Computed values

RPBE gives Mn substituting for Al at the Σ11 (113)[11̄0] symmetric tilt grain boundary of L1₂ Al₃Sc (number of solute atoms per unit GB area = 0.9 nm⁻²) (remark: not checked against measurements; the functionals disagree on the sign) a segregation energy from the same sort of site in bulk Al3Sc (negative if bound) (most stable site) of 0.04 eV.